DFT results

| Compound | Space group | Case | Method | Density of states within about 0.4 eV of the Fermi level [states/eV per atom] |
|---|---|---|---|---|
| SnCuO2 | P4mm | Al substituting for Cu, 1 in 8 | PBE+D3(BJ) | 0.265 |